First-principles data

Task: estimate the r²SCAN result for F at the (11-22)[1-100] symmetric tilt grain boundary in hcp Ru (substituting for Ru, 1.06 solute atoms per nm²).
Answer: closest F-Ru approach 2.10 angstrom, F solute Bader net charge -0.70 e and dilation normal to the GB plane relative to the clean GB -0.01 angstrom